Simulation summary

Calculations on a Si atom (in a molecule with no bond to the surface; bonded to 3 O and C) of intact adsorbed SiMe(OMe)3 on α-cristobalite SiO2(101) surface with 4.9 single silanol groups per nm² (surface coverage 0.61 nm⁻²) with r2SCAN ΔSCF on r2SCAN+rVV10 geometries (remark: not checked against measurements) yield a core-level Si 2p3/2 binding-energy shift (relative to Si bonded to 3 O and C in gaseous SiMe(OMe)3) of 0.94 eV, an initial-state part of the Si 2p3/2 shift (relative to Si bonded to 3 O and C in gaseous SiMe(OMe)3) of 1.58 eV and a final-state (screening) part of the Si 2p3/2 shift (relative to Si bonded to 3 O and C in gaseous SiMe(OMe)3) of -0.64 eV.